Computed values

We ran r2SCAN on the defect pair of copper and off-center chlorine, each replacing one ruthenium atom, in ruthenium metal (Ru) (P63/mmc) (2.81 Å pair in a 96-site cell, parent sites 2.71 Å apart, 1 host atom common to both first shells, Cl–Ru coordination number 3) and found that its minimum Cl-Ru distance is 2.31 Å and its Cl off-site displacement is 0.53 Å.
When one Cl atom captured by the Ti monovacancy in RuTi (Pm-3m) (Cl with 8 Ru and 5 Ti neighbors) is calculated with r2SCAN, the minimum Cl-Ru distance is 2.46 Å, the minimum Cl-Ti distance is 2.74 Å and the Cl offset from the closest perfect-lattice Ti position (a vacancy) is 0.40 Å.